First-principles data

When perovskite CaTiO3:Ga,Ta (1 Ga_Ti + 1 Ta_Ti per 8 f.u.) (lowest-energy config. found, stress = 0, SG P1, pseudocubic a ≤ b ≤ c) is calculated with PBEsol (remark: the same calculation in r2SCAN+rVV10 missed its lab check; the cell is polar, so this may be a frozen ferroelectric's response), the a-axis soft-mode frequency is 49 cm-1, the b-axis soft-mode frequency is 49 cm-1, the soft phonon frequency for polarization along c is 112 cm-1, the proportion of the ionic dielectric response along a arising from the soft phonon is 0.39, the proportion of the ionic dielectric response along b arising from the soft phonon is 0.50 and the relative weight of the soft mode in the phonon part of the permittivity (E ∥ c) is 0.13.
We ran LDA on (K, Ta) co-doped Ruddlesden-Popper Sr5Ti4O13 (1 K on Sr sites and 1 Ta on Ti sites per 2 formula units) (lowest-energy arrangement found, stress-free, space group C2, axes of the ideal Ruddlesden-Popper cell with a ≤ b) (remark: the same calculation in r2SCAN+rVV10 missed its lab check; the cell is polar, so this may be a frozen ferroelectric's response) and found that its a-axis soft-mode frequency is 118 cm-1, its b-axis soft-mode frequency is 105 cm-1, its soft phonon frequency for polarization along c is 233 cm-1, its proportion of the ionic dielectric response along a arising from the soft phonon is 0.34, its proportion of the ionic dielectric response along b arising from the soft phonon is 0.14 and its relative weight of the soft mode in the phonon part of the permittivity (E ∥ c) is 0.12.
We ran r2SCAN+rVV10 on an anatase TiO2/ZrO2 (100) superlattice (3:1 layering, zero stress, P21/m symmetry, ideal-anatase axes) (remark: this method missed its lab check) and found that its a-axis soft-mode frequency is 120 cm-1, its b-axis soft-mode frequency is 41 cm-1, its soft phonon frequency for polarization along c is 120 cm-1, its proportion of the ionic dielectric response along a arising from the soft phonon is 0.32, its proportion of the ionic dielectric response along b arising from the soft phonon is 0.16 and its relative weight of the soft mode in the phonon part of the permittivity (E ∥ c) is 0.13.
When BaTiO3 (perovskite, 8 f.u.) with In-for-Ti substitution (×1) and interstitial H (×1) (lowest-energy config. found, stress = 0, SG P1, pseudocubic a ≤ b ≤ c) is calculated with PBEsol (remark: the same calculation in r2SCAN+rVV10 missed its lab check; the cell is polar, so this may be a frozen ferroelectric's response), the a-axis soft-mode frequency is 124 cm-1, the b-axis soft-mode frequency is 134 cm-1, the soft phonon frequency for polarization along c is 156 cm-1, the proportion of the ionic dielectric response along a arising from the soft phonon is 0.36, the proportion of the ionic dielectric response along b arising from the soft phonon is 0.19 and the relative weight of the soft mode in the phonon part of the permittivity (E ∥ c) is 0.24.
When perovskite KNbO3 ((111) film at 0% biaxial strain, space group Cm, pseudocubic axes a ≤ b ≤ c) is calculated with r2SCAN+rVV10 (remark: this method missed its lab check; functionals give different space groups; the cell is polar, so this may be a frozen ferroelectric's response; r2SCAN+rVV10 missed a lab check of how strain shifts anatase's soft mode), the a-axis soft-mode frequency is 201 cm-1, the b-axis soft-mode frequency is 216 cm-1, the soft phonon frequency for polarization along c is 216 cm-1, the proportion of the ionic dielectric response along a arising from the soft phonon is 0.77, the proportion of the ionic dielectric response along b arising from the soft phonon is 0.54 and the relative weight of the soft mode in the phonon part of the permittivity (E ∥ c) is 0.54.
We ran r2SCAN+rVV10 on the Ruddlesden-Popper phase Sr5Sn4O13 (Cmc21, zero stress, ideal RP cell axes, a ≤ b) (remark: this method missed its lab check) and found that its a-axis soft-mode frequency is 143 cm-1, its b-axis soft-mode frequency is 143 cm-1, its soft phonon frequency for polarization along c is 154 cm-1, its proportion of the ionic dielectric response along a arising from the soft phonon is 0.17, its proportion of the ionic dielectric response along b arising from the soft phonon is 0.17 and its relative weight of the soft mode in the phonon part of the permittivity (E ∥ c) is 0.22.
We ran LDA on a superlattice of alternating (111) layers of perovskite BaTiO3 and BaSnO3 (period of 2 + 2 cation planes, relaxed to zero stress, R-3m, pseudocubic frame with a ≤ b ≤ c) (remark: the same calculation in r2SCAN+rVV10 missed its lab check) and found that its a-axis soft-mode frequency is 89 cm-1, its b-axis soft-mode frequency is 89 cm-1, its soft phonon frequency for polarization along c is 89 cm-1, its proportion of the ionic dielectric response along a arising from the soft phonon is 0.30, its proportion of the ionic dielectric response along b arising from the soft phonon is 0.30 and its relative weight of the soft mode in the phonon part of the permittivity (E ∥ c) is 0.30.
We ran LDA on BaTiO3 (perovskite, 8 f.u. cell, 1 Pb in place of Ba) (R3m, stress-free, axes a_pc ≤ b_pc ≤ c_pc) (remark: the same calculation in r2SCAN+rVV10 missed its lab check; the cell is polar, so this may be a frozen ferroelectric's response) and found that its a-axis soft-mode frequency is 48 cm-1, its b-axis soft-mode frequency is 48 cm-1, its soft phonon frequency for polarization along c is 48 cm-1, its proportion of the ionic dielectric response along a arising from the soft phonon is 0.26, its proportion of the ionic dielectric response along b arising from the soft phonon is 0.26 and its relative weight of the soft mode in the phonon part of the permittivity (E ∥ c) is 0.26.